First-principles data

With PBEsol, we obtain for AgCd2GaO4 (space group P2/m) a Ga-site bond length averaged over the 2 nearest neighbours of 1.967 angstrom.